monoclinic Cu7Ge3 in C2/m, monoclinic, (001) face
functional: r²SCAN
work function φ: 4.7 eV

Heusler InCu2Sc
functional: r²SCAN
bulk modulus B: 109 GPa

cubic lead hafnate in Pm-3m, cubic
functional: r²SCAN
shear elastic modulus: 94 GPa
tensile modulus: 240 GPa

rhombohedral ordered PbTe0.5S0.5 in R-3m, rhombohedral
functional: phonons at Γ and the response to a field (r²SCAN)
effective polar optical phonon energy ħω_po: 20 meV